Calculated properties

amorphous In-Ga-Zn oxide (In:Ga:Zn = 3:2:1), In atom (bonded to 6 O; 3.95 Å from the defect) at an O vacancy holding one H (charge -1; as H on metal; the missing O was bonded to 2 In, 1 Ga and 1 Zn; nearest metals Zn at 1.8 Å, Ga at 2.0 Å, In at 2.2 Å, In at 2.6 Å and In at 3.3 Å) | DFT-r2SCAN (remark: not checked against measurements; a learned potential made the glass; it may ionize in a larger cell; metals trap two of the electrons, and in HSE06 such forms are almost never as stable as charge +1; includes a lasting rearrangement of the glass; without the cell's charged background, about 0.2 eV higher per unit of positive charge; with the core hole its sign may differ) | In 1s binding energy shift in the initial-state approximation, relative to the In mean in the pristine film 0.05 eV | ΔE_B(In 1s, initial state) with respect to the same site in the defect-free cell 0.03 eV